Computed values

OsCl4 (Cmmm), (001) in-plane biaxial strain of +2% | PBEsol+SOC | largest spin moment on one atom 1.131 μB | largest orbital moment on one atom, in size 0.150 μB
Sn3Ag4Ba2P (P-4m2), [110], [001] shear strain component = +3% | r²SCAN | density of states within about 0.2 eV of the Fermi level 0.423 states/eV per atom | energy relative to the unstrained cell 1.338 meV/atom | shear stress 0.588 GPa
NbSrS3 (Pm-3m) | GGA-PBEsol | density of states within about 0.2 eV of the Fermi level 0.277 states/eV per atom
PbZnNaSb (F-43m) | GGA-PBEsol (remark: without LO-TO splitting) | highest zone-center phonon frequency 143 cm⁻¹
RbBrI6 (R-3m) | WC | computed band gap 0.53 eV
V2MoS2Se4 (P3m1) | PBEsol+DMFT | computed band gap 0.00 eV
NaLaSrSTe2 (Cmcm) | r²SCAN | density 4.760 g/cm³ | mean distance to the nearest neighbour 2.903 Å | lattice constant a 4.648 Å | lattice constant b 14.71 Å | lattice constant c 10.95 Å | mean distance from the Na site to its 4 nearest neighbours 2.807 Å
VHf4S8Te2 (P3m1) | HSE (remark: doubtful: it includes the strain energy of another functional's geometry) | formation energy -1.47 eV per atom
C18H19F2FeN6O3S2 (Cc) | r2SCAN+rVV10 (remark: doubtful: the run may have ended in a false, metastable or unconverged electronic or spin state) | formation energy -0.27 eV per atom
CoCu (Pm-3m) | HSE | density of states within about 0.2 eV of the Fermi level 0.409 states/eV per atom | spin polarisation near the Fermi level -46.65 % | largest spin moment on one atom 2.196 μB
MnCs2F2I4 (I4/mmm) | PBEsol+DMFT | computed band gap 0.50 eV
MgRuCo2C (P4/mmm), +3% biaxial strain in the (001) plane | GGA-PBEsol | volume 11.9 Å³ per atom
Ti6W5Ru (Immm) | GGA-PBEsol | formation energy -0.06 eV per atom
Sn2Ni3Cu2 (C2/m), 3 GPa | r²SCAN | longest distance from Cu to its first shell of neighbours 2.761 Å | change in volume -2.546 %
ZrCdF6 (R-3) | GGA-PBEsol (remark: doubtful: the cell is unstable against strain in DFT) | elastic constant C11 5.26 GPa | elastic constant C12 -25.13 GPa | elastic constant C13 -11.68 GPa | elastic constant C33 9.05 GPa | elastic constant C44 -7.30 GPa
IrU2C2 (I4/mmm) | PBEsol+SOC | density of states within about 0.2 eV of the Fermi level 2.104 states/eV per atom | largest spin moment on one atom 0.446 μB | largest orbital moment on one atom, in size 0.406 μB
CoMn2N (P-6m2), lattice fixed to that of Mn2IrN | GGA-PBEsol | net magnetic moment 0.70 μB per atom
BiSnCu2In (C2/m) | GGA-PBEsol | density of states within about 0.2 eV of the Fermi level 0.360 states/eV per atom | shear modulus (Hill average) 20.14 GPa | Young's modulus (Hill average) 55.03 GPa | Poisson's ratio (Hill average) 0.366 | longitudinal speed of sound in a polycrystal 3.278 km/s | transverse speed of sound in a polycrystal 1.506 km/s
ZnCu2GeTe4 (I-4) | r²SCAN | lattice constant a 6.023 Å | lattice constant c 11.99 Å | density 5.922 g/cm³ | mean distance to the nearest neighbour 2.579 Å | shortest distance from Te to its first shell of neighbours 2.554 Å | longest distance from Te to its first shell of neighbours 2.646 Å [lab value: ZnCu2GeTe4 (stannite, I-42m): density 6.067 g/cm³ (300 K, X-ray)]
N2S7 (P-1) | r2SCAN+D3(BJ) | volume 21.1 Å³ per atom
Ni2Te3 (R-3) | r2SCAN+rVV10 | formation energy -0.22 eV per atom
1T-Sc2CCl2 | r2SCAN+D3(BJ) | mean electron effective mass 0.57 electron masses
ordered Sn0.5Si0.5C2As4 (P-43m) | r²SCAN | density 1.220 g/cm³ | mean distance to the nearest neighbour 1.877 Å | lattice constant a 10.26 Å | mean distance from the As site to its first shell of neighbours 1.744 Å
IrTi4Zr (C2/m), biaxially strained by +2.25% in the (001) plane, cell otherwise fixed | r²SCAN | mean distance to the nearest neighbour 2.680 Å | shortest distance from Zr to its first shell of neighbours 2.810 Å | longest distance from Zr to its first shell of neighbours 3.285 Å
NiCo5Se8 (F-43m) | r²SCAN | lattice constant a 9.804 Å | density 6.943 g/cm³ | mean distance to the nearest neighbour 2.290 Å
D019 MoCo3 (P63/mmc) | LDA | net magnetic moment 0.00 μB per atom
SiC (P3m1), -1% [1-100] uniaxial strain | PBEsol+D3(BJ) | hole mass (harmonic mean over directions) 0.654 m_e [lab value: unstrained SiC (6H, P63mc): hole mass 1 m_e]
Cu6Co (R-3m) | MACE-MPA-0 (machine-learned potential) | lowest optical phonon at the zone centre (negative if imaginary) 46.99 cm⁻¹
TiN (Pm-3m) | MACE-MPA-0 (machine-learned potential) | energy relative to the WC type structure 580.5 meV/atom
Mo2W3Nb3 (Cmm2) | BEEF-vdW | density of states within about 0.2 eV of the Fermi level 0.583 states/eV per atom
Cr6HfP4 (P-6m2) | PBEsol+DMFT | computed band gap 0.00 eV
AlCoMn (I4mm) | HSE (remark: doubtful) | formation energy -0.38 eV per atom